DFT results

r2SCAN+rVV10 run on (101) oP10-iron tetraboride surface finished: vacuum work function = 4.89 eV
r2SCAN run on (11-20) Ta2V3Ge surface [P63/mmc] finished: vacuum work function = 3.75 eV
r2SCAN run on Y2IrGe [P21/m], (10-1) surface finished: vacuum work function = 3.15 eV
r2SCAN run on Rh2As [Pnma], (001) surface finished: vacuum work function = 4.73 eV
r2SCAN run on (012) Ni3PdSi4 surface [P21/m], ISPIN = 1 finished: vacuum work function = 4.78 eV
r2SCAN run on (301) Nb8Rh surface [I4/mmm] finished: vacuum work function = 4.43 eV
r2SCAN run on (100) AgCu7P8N16 surface [I-4] finished: vacuum work function = 5.26 eV
r2SCAN run on Zr9O2N4 [P-3c1], (01-13) surface finished: vacuum work function = 2.91 eV
r2SCAN+rVV10 run on (111) SrMg6Al2 surface [P4/mmm] finished: vacuum work function = 3.66 eV
r2SCAN run on (21-31) Ca2Pd3Cu surface [R-3m] finished: vacuum work function = 3.24 eV
r2SCAN run on (010) Sc2ZrN3 surface [Immm] finished: vacuum work function = 2.07 eV
r2SCAN run on (112) TmCu2Si2 surface [I4/mmm] finished: vacuum work function = 4.48 eV